Simulation summary

| Formula | Symmetry | System | Functional | Remark | WF [eV] |
|---|---|---|---|---|---|
| FeRu intermetallic | P4/mmm, No. 123 | (110)-oriented surface, 9.1-Å-thick slab | GGA-PBEsol | doubtful | 5.0 |
| Nb2WVO8 (niobium tungsten vanadium oxide) | Cmm2, No. 35 | (010)-oriented surface, 3.4-Å-thick slab | r²SCAN | not the ground state | 4.8 |